| crystal | symmetry | system | functional | remark | result |
|---|---|---|---|---|---|
| InPtY2 | P4/mmm | (110) surface plane, d_slab = 10.0 Å | rMS-RPBEl | - | electronic density of states near the Fermi level (within about 0.2 eV) 0.611 states/eV per atom |
| BaPtZn | P-6m2 | (11-20) surface plane, d_slab = 17.5 Å | r2SCAN+SOC | - | electronic density of states near the Fermi level (within about 0.2 eV) 0.372 states/eV per atom |
| AuBaSc | P4/nmm | - | PBEsol | - | electronic density of states near the Fermi level (within about 0.2 eV) 1.460 states/eV per atom |
| Co3NiPd | R3m | (11-20) surface plane, d_slab = 6.4 Å | HSE06 | doubtful: the run may have ended in a false, metastable or unconverged electronic or spin state | electronic density of states near the Fermi level (within about 0.2 eV) 0.168 states/eV per atom; spin polarisation near the Fermi level 37.38 %; largest atomic spin magnetic moment 2.224 μ_B |